Simulation summary

When amorphous Ti59Ge32Al9 oxide is calculated with DFT (r2SCAN) (remark: a learned potential made the glass), the static dielectric constant is 15.2.
We ran DFT (r2SCAN) on amorphous (Ta2O5)0.421(La2O3)0.167(SiO2)0.286(TiO2)0.127 (remark: a learned potential made the glass) and found that its static dielectric constant is 17.1.
We ran r²SCAN+rVV10 on amorphous Ge45Sb21Te34 (at.%) (remark: a learned potential made the glass) and found that its density is 5.645 g/cm³, its Young's modulus is 34.1 GPa, its mean coordination is 3.22, its mean bond length is 2.694 Å and its formation energy is 0.102 eV/atom.
We ran r²SCAN+rVV10 on amorphous Ti64Nb30W6 oxide (remark: a learned potential made the glass) and found that its density is 4.342 g/cm³, its Young's modulus is 97.0 GPa, its mean coordination of the cations is 5.60, its mean bond length is 1.939 Å and its formation energy is -3.06 eV/atom.
When amorphous (ZnO)0.787(In2O3)0.124(GeO2)0.09 is calculated with r²SCAN+rVV10 (remark: a learned potential made the glass), the density is 5.821 g/cm³, the Young's modulus is 93.7 GPa, the mean coordination of the cations is 4.50, the mean bond length is 2.017 Å and the formation energy is -1.62 eV/atom.
When amorphous (Al2O3)0.399(ZrO2)0.308(HfO2)0.294 is calculated with r²SCAN+rVV10 (remark: a learned potential made the glass), the density is 5.322 g/cm³, the Young's modulus is 150 GPa, the mean coordination of the cations is 5.38, the mean bond length is 1.965 Å and the formation energy is -3.43 eV/atom.
We ran r²SCAN+D3 on amorphous Ge5Si16Te79 (at.%) (remark: a learned potential made the glass) and found that its formation energy is 0.0507 eV/atom.
We ran r²SCAN+rVV10 on amorphous Hf40La25Ta23Sr12 oxide (remark: a learned potential made the glass) and found that its density is 7.700 g/cm³, its Young's modulus is 102 GPa, its mean coordination of the cations is 6.57, its mean bond length is 2.262 Å and its formation energy is -3.56 eV/atom.
When amorphous (Al2O3)0.384(B2O3)0.205(Na2O)0.196(SiO2)0.214 is calculated with r²SCAN+rVV10 (remark: a learned potential made the glass), the density is 2.495 g/cm³, the Young's modulus is 64.9 GPa, the mean coordination of the cations is 4.27, the mean bond length is 1.899 Å and the formation energy is -2.87 eV/atom.
When amorphous Ge17Sb11Te72 (at.%) is calculated with r²SCAN with HSE06's shift (remark: a learned potential made the glass), the refractive index at 1550 nm is 4.447.
When amorphous Co75Ta15B10 (at.%) is calculated with DFT (r2SCAN) (remark: a learned potential made the glass), the density is 10.59 g/cm³, the mean coordination is 12.3, the mean bond length is 2.519 Å and the formation energy is 0.0367 eV/atom.
We ran DFT (r2SCAN) on amorphous (SiO2)0.947(Al2O3)0.053 (remark: a learned potential made the glass) and found that its static dielectric constant is 3.98.
When amorphous As33Ge27Se40 is calculated with hybrid DFT (HSE06) (remark: a learned potential made the glass), the calculated gap without tail states is 1.88 eV.
When amorphous Sn78Zn22 oxide is calculated with r²SCAN+rVV10 (remark: a learned potential made the glass), the density is 6.399 g/cm³, the Young's modulus is 122 GPa, the mean coordination of the cations is 5.56, the mean bond length is 2.055 Å and the formation energy is -1.71 eV/atom.
We ran DFT (r2SCAN) on amorphous Ge44Sb17Se39 (at.%) (remark: a learned potential made the glass) and found that its static dielectric constant is 21.9.
We ran r²SCAN with HSE06's shift on amorphous Zr84Si11Sr5 oxide (remark: a learned potential made the glass) and found that its calculated Tauc gap is 5.24 eV and its refractive index at 633 nm is 2.090.
When amorphous (SiO2)0.35(ZrO2)0.15(TeO2)0.5 is calculated with DFT (r2SCAN) (remark: a learned potential made the glass), the static dielectric constant is 13.3.
We ran DFT (r2SCAN) on amorphous (Ta2O5)0.429(BaO)0.571 (remark: a learned potential made the glass) and found that its static dielectric constant is 14.0.
We ran DFT (r2SCAN) on amorphous Co78B22 (at.%) (remark: a learned potential made the glass) and found that its density is 8.320 g/cm³, its mean coordination is 12.2, its mean bond length is 2.394 Å and its formation energy is 0.0293 eV/atom.
When amorphous (In2O3)0.266(SiO2)0.38(MgO)0.177(ZnO)0.177 is calculated with r²SCAN+rVV10 (remark: a learned potential made the glass), the density is 4.882 g/cm³, the Young's modulus is 96.9 GPa, the mean coordination of the cations is 4.83, the mean bond length is 1.984 Å and the formation energy is -2.31 eV/atom.
When amorphous Si52C38N10 at 2.371 g/cm³ is calculated with r²SCAN+rVV10 (remark: a learned potential made the glass), the Young's modulus is 178 GPa, the mean bond length is 1.932 Å, the formation energy is 0.105 eV/atom and the pressure is -8.1 GPa.
When amorphous As23Sb23Se54 (at.%) is calculated with r²SCAN with HSE06's shift (remark: a learned potential made the glass; this method failed a lab check: Tauc gap, between like materials), the calculated Tauc gap is 1.34 eV.
When amorphous Hf0.91Zr0.09O1.106N0.596 is calculated with DFT (r2SCAN) (remark: a learned potential made the glass), the static dielectric constant is 23.4.
When amorphous Ge52Si30Hf18 oxide is calculated with DFT (r2SCAN) (remark: a learned potential made the glass), the static dielectric constant is 5.72.